First-principles data

a shorted capacitor of polar (Pca21) Hf0.5Zr0.5O2 (001) on Ti-ended TiN(111) and under Pd(111), 8 cation planes thick, ordered alloy, rock-salt TiN and fcc Pd strained to fit the film, abrupt single-domain model, polarization counted from cubic fluorite, polarized toward the top interface, at the interface that the polarization points toward | r2SCAN+rVV10 (remark: not checked against measurements; the top electrode is strained by up to 5.4%; the film reconstructed here) | interfacial Hf–Pd contact density (Hf in the film, Pd in the electrode) 15.1 per nm² | smallest interatomic separation between film-side Hf and electrode-side Pd 2.77 angstrom | interatomic distance averaged over Hf(film)···Pd(electrode) contacts 3.05 angstrom